Calculated properties

P-3m1 SrMg2As2(10-11) on P-421m BaS3(101), fit 2 | r2SCAN+rVV10 | work of separation per unit area: 0.643 J/m² | shortest interatomic distance across the interface: 2.29 Å | interfacial dipole: 0.0302 eV